Simulation summary

ZrNb3O6 (space group R-3, No. 148) by MACE-MPA-0 (machine-learned potential) -> average volume per atom 14.5 Å³ per atom
SrZnYTaO6 (space group F-43m, No. 216) by DFT-PBEsol -> average volume per atom 12.4 Å³ per atom